DFT results

DFT-r2SCAN gives ordered Zr<sub>0.125</sub>Ti<sub>0.875</sub>Si (space group Pmmm) a ΔH<sub>f</sub> of -0.52 eV/atom.